crystal & symmetry & system & theory & remark & harmonic mean of the directional hole effective masses [mₑ] \\
\hline
BaSrO4 & Pmmn & 2 + 2 superlattice & rSCAN & doubtful & 3.025 \\
SnMgSi$_2$N$_4$ & Cm, monoclinic & - & PBEsol & - & 0.937 \\
SbAsS$_2$I$_2$ & P2$_1$/m, monoclinic & (2,2) superlattice & LDA & - & 0.529 \\
ordered Mg$_{0.25}$Cd$_{0.25}$Zn$_{0.5}$S$_{0.75}$Te$_{0.25}$ & Pmm2, orthorhombic & (1,1) superlattice & PBE & - & 0.522 \\